First-principles data

We ran HSE06 on SrMgAg2In2 (space group P-3m1) (remark: without LO-TO splitting) and found that its highest-frequency Γ mode without LO–TO splitting is 178 cm-1.